{"compound": "tetragonal SrO2", "space_group": "#136", "method": "PBEsol", "energy relative to the C2/c structure [meV/atom]": 80.81}
{"compound": "Se", "space_group": "P3121", "method": "r²SCAN+D3(BJ)", "energy relative to the C2/c structure [meV/atom]": -72.00}